EAM (force field) gives the (001) surface plane of Ti6Co5Cu (space group Immm) (slab thickness = 12.5 Å) a surface energy of 1.71 J/m^2. HSE06 hybrid DFT gives a neutral v_{Ni} center in SrNi2Al9 (space group P6/mmm) (24-atom cell, μ_i = μ_i(pure element)) (remark: doubtful: it includes the strain energy of another functional's geometry) a ΔE_f of 2.17 eV. HSE06 hybrid DFT gives a Hf_{Zr} center in Zr3Ag3S8 (space group R-3m) (substituted fraction x = 1/6) (remark: doubtful: it includes the strain energy of another functional's geometry) a substitution energy of -0.10 eV. MS-PBEl predicts that a S_{Te} center (next to 4 Ba and 2 La) in BaLaTe2 (space group P4/mmm) (substituted fraction x = 1/16) (remark: doubtful: it includes the strain energy of another functional's geometry) has a substitution energy of -0.58 eV. vdW-DF3-opt1 predicts that a neutral v_{La} center (14-fold site) in La5Ag2Zn (space group I4/mcm) (32-atom supercell) has an electronic DOS in a window of about ±0.4 eV centered on the Fermi energy of 1.222 states/eV per atom. SG4 gives the (311) surface plane of Cu3Au-type Pt3In (slab thickness = 4.8 Å) an electron work function of 4.73 eV. r2SCAN meta-GGA predicts that Be substituting for Al (site 1 of 2) in D022 NbAl3 (space group I4/mmm) (3.7% Be) has a lattice constant a of 3.819 Å, a lattice constant c of 8.578 Å, an average bond length at the dopant site (12 nearest neighbors) of 2.783 Å and a lattice volume change on a per-atom basis of -0.806 %. r2SCAN+SOC gives a Sn_{Ir} center (next to 3 Ir and 7 Si) in Ir4Si5 (space group P2_1/m) (substituted fraction x = 1/16) (remark: doubtful: it includes the strain energy of another functional's geometry) a substitution energy of 4.62 eV. HSE06 hybrid DFT predicts that the (10-10) surface of Tl2ZrF6 (space group P-3m1) (21.0 Å film) has an electron affinity (EA) of 1.76 eV. PET-OMat-S (machine-learned potential) predicts that LaPt4CuAlGa (space group P2/m) has a mean atomic volume of 17.7 Å³/atom. r2SCAN meta-GGA predicts that Cu2InSe2S (space group Cc) has a minimum interatomic distance of 2.256 Å. PBEsol+U gives the (10-10) surface of TiMn2O6 (space group P-31m) (4.1 Å film) (remark: not the ground state) a net magnetic moment μ of 0.67 μ_B/atom.